Q: What does DFT-LDA give for a sheet of zinc bromide (ZnBr2)?
A: The mean 2D Young's modulus is 40.27 N/m.

Q: What does DFT (PBEsol) give for intermetallic LiCu3 (Pm-3m, No. 221)?
A: The D(E) averaged from about 0.2 eV below to about 0.2 eV above EF is 0.322 states/eV per atom, the average band velocity magnitude at EF is 7.654 10⁵ m/s, the Hill shear modulus is 42.09 GPa, the Young's modulus E in the Hill approximation is 111.8 GPa, the second-order elastic constant C11 is 134.9 GPa and the second-order elastic constant C12 is 94.73 GPa.

Task: estimate the PET-OMat-S (machine-learned potential) result for the hafnium tantalum germanide HfTaGe (P4/nmm, No. 129).
Answer: bulk modulus 156 GPa

Task: estimate the BEEF-vdW result for Ge6Se5Te (C2/m) (-0.5% uniaxial strain along [010]).
Answer: strain-induced change in total energy 0.151 meV/atom and tension-positive uniaxial stress -0.355 GPa

Task: estimate the PET-OMat-S (machine-learned potential) result for PbGe3Se2Te2 (Fmm2, No. 42).
Answer: volume 29.1 Å^3/atom

Q: What does DFT-LDA give for intermetallic TaPt6Sn (P4/mmm, No. 123) (-4.5% biaxial strain in the (001) plane)?
A: The calculated Eg is 0.00 eV.

Q: What does DFT (PBEsol) give for the calcium silver bismuth selenide Ca2AgBiSe4 (P2/m, No. 10)?
A: The shear sound speed (polycrystalline) is 2.084 km s⁻¹ and the ΘD (elastic) is 237.4 K.

Task: estimate the WC result for BiTe (Fm-3m).
Answer: D(E) averaged from about 0.2 eV below to about 0.2 eV above EF 0.761 states/eV per atom and average band velocity magnitude at EF 12.27 10⁵ m/s

Task: estimate the DFT-LDA result for HgMgSeTe (R3m, No. 160).
Answer: formation enthalpy -0.55 eV per atom

Task: estimate the DFT-LDA result for the barium lead ruthenium germanide BaPbRuGe2 (I4mm, No. 107).
Answer: formation enthalpy -0.33 eV per atom

Task: estimate the DFT (r2SCAN) result for intermetallic TiRhCoPb (F-43m, No. 216) (remark: not the ground state).
Answer: ΘD (elastic) 285.1 K

Q: What does HSE12s give for HfNbZn6 (P4/mmm)?
A: The calculated Eg is 0.00 eV.

Task: estimate the Stillinger-Weber (force field) result for HgCdSSe (P3m1, No. 156).
Answer: volume 26.4 Å^3/atom

Q: What does SevenNet-0 (machine-learned potential) give for the cadmium mercury zinc sulfide Cd3HgZnS5 (R3m, No. 160)?
A: The formation enthalpy is -0.55 eV per atom.

Task: estimate the r²SCAN+D3(BJ) result for AgTe2O5 (C2/c).
Answer: volume 14.9 Å^3/atom

Q: What does SCAN give for PtSe2 (P63/mmc) (remark: doubtful: it includes the strain energy of another functional's geometry)?
A: The formation enthalpy is -0.01 eV per atom.

Q: What does SCAN+rVV10 give for Hf4ZrS8Te2 (C2/m) (at 1.5 GPa)?
A: The calculated Eg is 0.00 eV.

Task: estimate the DFT (r2SCAN) result for Ag4Hg2Sn2SeS3Te4 (Cm, No. 8).
Answer: calculated Eg 0.00 eV

Task: estimate the EV93 result for intermetallic PtTi (P4/mmm, No. 123).
Answer: calculated Eg 0.00 eV

Task: estimate the TPSSh result for K3SbO4 (P-43n, No. 218) (-1.5% biaxial strain in the (001) plane).
Answer: calculated direct gap Eg,dir 4.122 eV

Task: estimate the PET-OMat-S (machine-learned potential) result for silicon (Si) (C2/m, No. 12).
Answer: lowest zone-center optical phonon frequency (negative if imaginary) 105.2 1/cm

Task: estimate the DFT (r2SCAN) result for Ca4As2HBr (R-3m, No. 166) (R-3m order with 20% unlike pairs) (remark: doubtful: the cell's symmetry or starting geometry may have kept it from a lower structure).
Answer: formation enthalpy -1.15 eV per atom

Task: estimate the PBEsol+DMFT result for the manganese mercury oxide Mn4HgO5 (I4/m, No. 87) (on the lattice of Cd4HgO5).
Answer: largest long-lived d-shell local moment in the paramagnetic state 4.750 μB and maximum short-time (τ = 0) d-shell moment 4.779 μB

Q: What does PET-MAD-S 1.6 (machine-learned potential) give for the hafnium niobium boride Hf2Nb2B3 (C2/m, No. 12)?
A: The lowest zone-center optical phonon frequency (negative if imaginary) is 124.6 1/cm.